{"compound": "HfN6Ta5", "space_group": "No. 12", "method": "SevenNet-0 (machine-learned potential)", "formation energy [eV/atom]": -1.17}
{"compound": "orthorhombic silicon phosphide", "experimental value": "formation enthalpy = -61.9 kJ/mol (298 K)", "method": "r²SCAN+D3(BJ)", "formation energy [eV/atom]": -0.17}
{"compound": "LaNi2B2C (lanthanum nickel borocarbide)", "space_group": "No. 139", "method": "MACE-MPA-0 (machine-learned potential)", "formation energy [eV/atom]": -0.47}
{"compound": "BiSb3Te6", "system": "free-standing 2D crystal", "method": "DFT-LDA", "remark": "doubtful: it includes the strain energy of another functional's geometry", "formation energy [eV/atom]": -0.07}